## octafluorocyclobutane adsorbed on bare anatase TiO2(101), coverage 0.86 per nm², intact
r²SCAN+rVV10 results
shortest bond from adsorbate F to surface Ti: 2.44 Å
largest change in C-F bond length on adsorption: 0.020 Å